DFT results

Sc4In3S (Cmmm) was studied in r²SCAN, where its volume equals 23 Å³ per atom.